* ScGe2VSe6 (F222), (001) surface: RPBE (remark: relaxed again to an a axis 11% longer than its try's) DFT-RPBE adsorption energy E_ads of H 0.10 eV, E_ads of OH (RPBE) 0.02 eV, RPBE adsorption energy of H relative to that of OH 0.08 eV
* Bi4Te5S (Cm), (100) surface: r2SCAN+rVV10 γ_surf 0.1 J/m2
* B19 WIr, (011) facet: DFT (r2SCAN) γ_surf 3.1 J/m2
* Ca3CdZnAs2S2 (P2/m): r2SCAN+rVV10 compression modulus 62 GPa
* YScO3 (Pnma): DFT (r2SCAN) density ρ 4.93 g/cm^3, energy above the convex hull of competing phases 15 meV/atom, cohesive energy of the solid 7.17 eV per atom; vs lab value: density = 4.931 g/cm³ (perovskite, from unit-cell volume)
* wurtzite GaP: DFT-PBEsol compression modulus 85 GPa; vs lab value: GaP (F-43m): bulk modulus = 89.3 GPa
* Zr16AsO31 (P1): DFT (r2SCAN) ΔEf -3.5 eV per atom
* HfTaMoC3 (Cmcm): DFT (r2SCAN) ΔEf -0.7 eV per atom
* Lu2OCl4 (P42/n): hybrid DFT (HSE06) calculated energy gap 5.9 eV
* Sc2Ru4SnTe (P4/mmm), (111) surface: DFT (r2SCAN) γ_surf 2.0 J/m2
* RhPd4In4Ga (R3m): HSE06+D3 density ρ 11.05 g/cm^3, energy above the convex hull of competing phases 78 meV/atom
* Tm6ZnSb2 (P-62m): DFT (r2SCAN) density ρ 9.31 g/cm^3, energy above the convex hull of competing phases 17 meV/atom, DOS at EF 0.74 per eV per atom
* La2CrRuO6 (P21/c): DFT (r2SCAN) calculated minimum direct band gap 0.48 eV
* Li3Ag2AuGa4Al2O12 (C2/m), (31-4) surface: DFT (r2SCAN) γ_surf 1.3 J/m2
* PaNi5 (F-43m): DFT (r2SCAN) magnetization M 0.1 μB per atom
* BeWN2 (R3m): DFT (r2SCAN) shear modulus 196 GPa, E 485 GPa